DFT results

- Ag2NiGeO4 (P2/m): r2SCAN+U magnetization M 0.0 μB per atom
- Ta2VB2 (P4/mbm): DFT (r2SCAN) magnetization M 0.0 μB per atom